Simulation summary

With HSE06, we obtain for the tetragonal GaIn2Zr (1 0 0) surface (space group I4/mmm) (8.2 Å film) (remark: doubtful: it includes the strain energy of another functional's geometry) a surface energy per unit area of 1.39 J/m2.
Calculations on the (11-20) surface of RhPt3 (space group R-3m) (6.9 Å film) with r2SCAN yield a surface energy per unit area of 2.15 J/m2.
With HSE06, we obtain for the hexagonal Zn3Au3Ca (0001) surface (space group P6_3/m) (8.4 Å film) (remark: doubtful: it includes the strain energy of another functional's geometry) a surface energy per unit area of 0.85 J/m2.
Calculations on the tetragonal Ni2Ta3 (1 1 0) surface (space group I4/mmm) (6.7 Å film) with r2SCAN yield a surface energy per unit area of 2.64 J/m2.
With r2SCAN+D4, we obtain for the trigonal Zn2Cd3MgS6 (10-10) surface (space group P31m) (12.0 Å film) a surface energy per unit area of 0.50 J/m2.
Calculations on the orthorhombic AgF2 (0 1 0) surface (space group Pbcn) (10.6 Å film) with PET-MAD-S 1.6 (machine-learned potential) yield a surface energy per unit area of 0.93 J/m2.
Calculations on the orthorhombic HPbOI (0 1 0) surface (space group Pnma) (6.3 Å film) with vdW-DF-C09 (remark: doubtful: it includes the strain energy of another functional's geometry) yield a surface energy per unit area of 0.49 J/m2.
With PBEsol, we obtain for the (110) surface of La5Ag4Cu (space group P4/mmm) (7.8 Å film) a surface energy per unit area of 0.90 J/m2.
With PBEsol, we obtain for the trigonal PrLi3Sb2 (10-10) surface (space group P-3m1) (7.9 Å film) a surface energy per unit area of 0.99 J/m2.
With HSE06, we obtain for the monoclinic WSrO4 (0 1 0) surface (space group P2/c) (5.8 Å film) (remark: doubtful: it includes the strain energy of another functional's geometry) a surface energy per unit area of 0.34 J/m2.
With HSE06, we obtain for the cubic Pd2ScY (1 1 0) surface (space group Fm-3m) (7.1 Å film) (remark: doubtful: it includes the strain energy of another functional's geometry) a surface energy per unit area of 1.11 J/m2.
With LDA, we obtain for the orthorhombic Al3CuCoRh (0 1 0) surface (space group Amm2) (4.1 Å film) (remark: doubtful: it includes the strain energy of another functional's geometry) a surface energy per unit area of 2.10 J/m2.